Computed values

| Formula | Symmetry | Case | Theory | Calculated electronic band gap [eV] |
|---|---|---|---|---|
| ScTeI | Pmmn | sheet, 3 layers | HSE06+D3 | 1.52 |
| Ca2Zr3O8 | C2/m, No. 12 | - | DFT-HSE06 | 5.41 |